According to optB88-vdW//rev-vdW-DF2, CH3CHCH2(a) → CH2CHCH2(a) + H(a) on the Ir(111) facet (remark: not checked against measurements) has a reaction energy relative to isolated adsorbed species, without coadsorbate interactions of -0.29 eV.

At the r²SCAN level, a Ga atom (bonded to 5 O; 2.91 Å from the defect) at interstitial H (charge +1; as a hydroxyl; nearest metals In at 2.6 Å, In at 2.7 Å, In at 2.8 Å, Ga at 2.9 Å and In at 3.5 Å) in In-Ga-O in the amorphous phase (In:Ga at. ratio 3:1) (remark: such values missed their lab check; a learned potential made the glass) shows a ⁷¹Ga quadrupolar coupling constant C_Q of -17.3 MHz and a quadrupolar asymmetry parameter ηQ of 0.41.

According to transition-state theory on r²SCAN-D4//PBE0-D3(BJ), the gas-phase reaction CaEt2 → CaHEt + C2H4 (remark: not checked against measurements; the saddle lies below the separated products) has a log10 of the high-pressure-limit unimolecular rate constant k∞ in s⁻¹ at 200 °C of 5.5, a log10 of the high-pressure-limit unimolecular rate constant k∞ in s⁻¹ at 300 °C of 6.9 and a log10 of the high-pressure-limit unimolecular rate constant k∞ in s⁻¹ at 400 °C of 7.9.

According to RPBE//rev-vdW-DF2, NiCp adsorbed on Al/Ni-terminated NiAl(110) precovered with 1.8 Ni(Cp) per nm² (slab cell with a surface area of 1.64 nm²) (remark: the same calculation in rev-vdW-DF2 missed its lab check on clean surfaces) has a formation energy with Ni(s), CH4(g) and H2(g) as reference states of 6.46 eV.

According to r²SCAN+rVV10, the Si0.5Ge0.5(100)-(2×1) surface with one H on each dimer atom, after I has replaced 6.5 H per nm² (1.23 nm² slab cell) (remark: one random arrangement of the alloy) has an average Bader charge, before surface modification, on surface Si atoms that receive 1 added I of 0.86 e, a mean net atomic charge (Bader) after modification, surface Si with 1 added I neighbours of 0.67 e, a mean back-bond length before the modification step for surface silicon that takes up 1 added I (only bonds to germanium and silicon that remain intact) of 2.398 Å and a mean bond length of the unbroken Si–Ge and Si–Si backbonds after surface modification (surface Si bound to 1 of the added I atoms) of 2.385 Å.

At the rev-vdW-DF2//r²SCAN+rVV10 level, (tert-butylimido)tris(dimethylamido)tantalum adsorbed on a full inhibitor layer of aniline (bound by aniline → C6H6N* + ½ H2; 1.9 per nm²), less one molecule per cell, on Ru(0001) (clean surface) (in-plane cell area 1.57 nm²) (remark: not checked against measurements) shows a non-dissociative adsorption energy (negative if bound) of -2.26 eV.

According to r²SCAN+rVV10, one Co atom on free-standing monolayer 1T-SnS2 with two S vacancies, one in each face and as close as they can be (remark: this method missed its lab check) has an E_sheet + E_free atom − E_sheet+atom at the most stable site of 4.48 eV, an ETS − E_free atom for penetration through the sheet of -2.92 eV, an energy at the most stable site relative to bulk Co of 0.42 eV, an energy of the penetration transition state referenced to bulk Co of 1.98 eV, a ΔE at the most stable site, relative to an adatom on the defect-free sheet of -0.50 eV and a saddle-point energy for permeation through the sheet, relative to an adatom on the pristine sheet of 1.06 eV.

At the binary-encounter-Bethe (BEB) theory on Hartree-Fock orbitals with an ωB97M-V threshold level, gaseous AlF3(OMe2) (name: (dimethyl ether)trifluoroaluminium) (remark: not checked against measurements) shows a total EI cross section (15 eV) of 0.154 Å², a total EI cross section (20 eV) of 1.52 Å², a total EI cross section (30 eV) of 5.14 Å², a total EI cross section (50 eV) of 9.03 Å², a total EI cross section (70 eV) of 10.5 Å² and a total EI cross section (100 eV) of 11.1 Å².

According to harmonic transition-state theory on rev-vdW-DF2, the reaction Mo((CH3)3CN)2(N(CH3)2)2* → Mo((CH3)3CN)(N(CH3)2)2* + (CH3)3CN* on Si-terminated hexagonal MoSi2(10-11) (remark: this method missed its lab check on barriers; the saddle has no imaginary mode on a rigid slab) has a log10(k1/s⁻¹), forward step, T = 200 °C of 6.2, a log10(k1/s⁻¹), forward step, T = 300 °C of 7.3, a log10(k1/s⁻¹), forward step, T = 400 °C of 8.1, a lg(k_rev/s⁻¹) at 300 °C, site-normalised, unit coverages of -6.6 and a base-10 logarithm of the reactive sticking coefficient at 300 °C of 0.0.

According to PBEsol, tetragonal (P42/nmc) ZrO2:Gd with Gd at a cation-site fraction of 6.25% and compensating V_O at an O-site fraction of 1.56% (polar-phase (001) in-plane lattice, ε∥ = -1%, this phase in its lowest-energy epitaxial orientation, single quasirandom Zr30Gd2O63 supercell) (remark: not checked against measurements) has a short lattice constant of the pseudocubic cell of 5.026 Å, a pseudocubic lattice parameter bpc, with apc ≤ bpc ≤ cpc of 5.107 Å and a longest pseudocubic axis of 5.210 Å.

According to a collision-limit estimate on ωB97M(2)//PBE0-D3(BJ), the gas-phase reaction TaI → Ta + I (remark: not checked against measurements; spin-orbit coupling is treated only roughly; a ground state's spin is unsure) has a log10 of the upper limit to the high-pressure-limit rate constant (s⁻¹) at 200 °C of -13.5, a log10 of the upper limit to the high-pressure-limit rate constant (s⁻¹) at 300 °C of -8.7 and a log10 of the upper limit to the high-pressure-limit rate constant (s⁻¹) at 400 °C of -5.3.

At the rev-vdW-DF2 on r²SCAN+rVV10 geometries level, Al adatom on free-standing graphene with a F-passivated six-atom pore (one ring missing), one F on each of the 6 rim atoms (remark: the same calculation in r2SCAN+rVV10 missed its lab check) shows an ETS − E_free atom for penetration through the sheet of -0.57 eV and a saddle-point energy for permeation through the sheet, relative to an adatom on the pristine sheet of 0.58 eV.